Computed values

Pnma Ir2Si(001) on P-6m2 WC(10-10), fit 2; r²SCAN+rVV10; work of separation (WoS): 4.37 J/m²; shortest film–substrate distance: 2.01 Å; contact potential difference Φ(Ir2Si) − Φ(WC): -0.303 eV
orthorhombic PtO2(010) on pyrochlore La2Zr2O7(110); r²SCAN+rVV10; work of separation (WoS): 1.17 J/m²; shortest film–substrate distance: 1.96 Å; interface dipole barrier: 2.14 eV
trigonal Ge2Sb2Te5(0001) on rhombohedral Al4C3(0001); r²SCAN+rVV10; work of separation (WoS): 0.364 J/m²; shortest film–substrate distance: 3.15 Å; interface dipole barrier: 0.605 eV
Fm-3m LiBr(100) on F-43m CdS(100); r²SCAN+rVV10; work of separation (WoS): 0.341 J/m²; shortest film–substrate distance: 2.52 Å; interface dipole barrier: 0.199 eV
orthorhombic Ag3Sn(100) on trigonal Sc2C(0001); r²SCAN+rVV10; work of separation (WoS): 2.61 J/m²; shortest film–substrate distance: 2.87 Å; contact potential difference Φ(Ag3Sn) − Φ(Sc2C): 0.298 eV
Pnma FeB(210) on Fm-3m NaCl(100); r²SCAN+rVV10 (remark: this method failed a lab check: work of separation); work of separation (WoS): 0.500 J/m²
α2-Ti3Al(20-21) on tetragonal HgCdTe2(100) [zincblende (110)]; r²SCAN+rVV10 (remark: this method failed a lab check: work of separation); work of separation (WoS): 2.12 J/m²
trigonal CaO2H2(0001) on cubic PbSe(100); r²SCAN+rVV10; work of separation (WoS): 0.376 J/m²; shortest film–substrate distance: 2.45 Å; interface dipole barrier: -1.06 eV